Crystal	Space group	System	Functional	Remark	Result
4H-SiC	-	substitutional boron on the silicon site paired with a carbon-on-silicon antisite defect (B_Si–C_Si), 4H polytype, charge +1, C1 symmetry, local vibrational mode: the 2nd highest of 5 found about its light atoms, mostly of atoms other than the defect's C and B, in a phonon gap	RPBE at r²SCAN's lattice	its lab check passed, but had no case like this; the structure may be metastable in r2SCAN; the structure changed as it relaxed; further local modes may be missing	harmonic wavenumber ν̃ 705 cm^-1
hexagonal Ru	P6₃/mmc, no. 194	Pd substituting for Ru at the unstable stacking fault for 1/3[11̄00] slip on (0001)	RPBE on r²SCAN geometries	not checked against measurements; the reference site may not be converged	segregation energy at the site closest to the fault plane (negative = bound) -0.437 eV